DFT results

- amorphous SiO2 surface bearing 4.1 OH groups per nm², reaction O-H* + O-Fe(C5H5)* → (O)2Fe* + CpH (later ligand exchange; following O-H* + FeCp2 → O-Fe(C5H5)* + CpH; the grafted Fe is bonded to one O and one OH of the surface), 1.45 nm² cell: rev-vdW-DF2//r2SCAN+rVV10 (remark: r2SCAN+rVV10 missed its lab check on barriers; a spin crossing wasn't calculated; a structure isn't fully relaxed; may be largely strain; one patch of a glass that a learned potential made; the path was followed in a higher electronic state) activation barrier 1.15 eV, reverse activation energy from the adsorbed products 0.95 eV, energetic span of the reaction path, desorption included (largest rise from any state to a later one) 1.63 eV